DFT results

Task: estimate the EAM (force field) result for Pd₂CoNi (P6̄m2).
Answer: lowest optical phonon at the zone centre (negative if imaginary) 61.03 cm⁻¹

Task: estimate the PBEsol result for ThMoB₄ (Cmmm).
Answer: lowest optical phonon at the zone centre (negative if imaginary) 131.0 cm⁻¹